First-principles data

compound, space group, case, method, volume [Å³ per atom]
tetragonal SnPt₆Co, P4/mmm, -, AM05, 15
tetragonal VNa₂CsSe₄, I4̄2m, -, DFT-PBEsol, 31
tetragonal Ag₅Ni₄, I4/mmm, -, MACE-MPA-0 (machine-learned potential), 15
C12H14Cl2P2O8, P-1, -, DFT (LDA), 10
cubic Ni₅CoS₈, F4̄3m, -, PET-MAD-S 1.6 (machine-learned potential), 15
rhombohedral Ga₂Hf₅C₃, R3̄m, "(101̄0) biaxial strain, ε = +1.6%", DFT-r2SCAN, 16
tungsten bronze Nb₅LaK₂O₁₅, -, "(001) biaxial strain, ε = -1.2%", CHGNet 0.3.0+D3(BJ) (machine-learned potential), 14
tetragonal MoBaSe₄, I4₁/a, -, PET-MAD-S 1.6 (machine-learned potential), 32
BaMgAg5P2, P4/mmm, -, MACE-MPA-0 (machine-learned potential), 20
hexagonal Au₅Pt, P6̄2m, uniaxial [11̄00] strain of -3%, PET-MAD-S 1.6 (machine-learned potential), 17
hexagonal AlTi₄GeC₂, P6̄m2, -, PET-OMat-S (machine-learned potential), 14
BaSbTe2F, P4/mmm, -, DFT (LDA), 30